Calculated properties

K2Li2SiO4 in P-1 by r²SCAN → ΔE(VB1–VB2) 0.04 eV